Simulation summary

Within ωB97M-V/SMD//B3LYP-D4, the fifth transition state in the aqueous cleavage of the Si-N bond of Si(NH2)3-NHSiH3 (a cluster model of silicon nitride) by H3PO4 (3 further explicit waters, etchant at 1 mol/L, associative path; at this point: Si-N breaks) is found to have a Si–N(leaving group) Wiberg bond index of 0.09, a net atomic charge of the silicon centre from intrinsic atomic orbitals of 1.81 e and an IAO atomic charge on the departing N atom of -1.01 e.